First-principles data

monoclinic SrLaCuTe3 (010) surface [P21/m], 6.6 Å thick layer | HSE06 | surface energy σ 0.60 J/m^2
tetragonal barium aluminum sulfide (100) surface [I422], 15.3 Å thick layer | LDA (remark: doubtful: it includes the strain energy of another functional's geometry) | surface energy σ 0.34 J/m^2
tetragonal Ti2Si (100) surface [I4/mcm], 15.2 Å thick layer | HSE12s (remark: doubtful: it includes the strain energy of another functional's geometry) | surface energy σ 3.01 J/m^2
orthorhombic GaAlAsSb (010) surface [Pmc21], 14.4 Å thick layer | PBEsol | surface energy σ 0.50 J/m^2
tetragonal MgTiIrPt (100) surface [I-4m2], 8.3 Å thick layer | PBEsol | surface energy σ 2.15 J/m^2
hexagonal Sr6ZnBi2 (10-10) surface [P-62m], 7.6 Å thick layer | r2SCAN | surface energy σ 0.43 J/m^2
Ca2Ag [I4/mmm], (100) surface, 5.5 Å film | HSE06 (remark: doubtful: it includes the strain energy of another functional's geometry) | surface energy σ 0.67 J/m^2
rhombohedral MgZn4S4Te (11-20) surface [R3m], 5.9 Å thick layer | OFR2 (remark: doubtful: it includes the strain energy of another functional's geometry) | surface energy σ 0.45 J/m^2
orthorhombic Pd3AuIn (100) surface [Cmcm], 9.2 Å thick layer | PET-OMat-S (machine-learned potential) | surface energy σ 1.04 J/m^2
orthorhombic HfPtGe (001) surface [Pnma], 7.6 Å thick layer | HISS+SOC | surface energy σ 2.28 J/m^2
tetragonal CaAgCuSi2 (100) surface [I-4m2], 8.2 Å thick layer | r2SCAN | surface energy σ 1.17 J/m^2
Fe5Pt4Pd [P4/mmm], (110) surface, 3.8 Å film | HSE06 (remark: doubtful: it includes the strain energy of another functional's geometry) | surface energy σ 1.94 J/m^2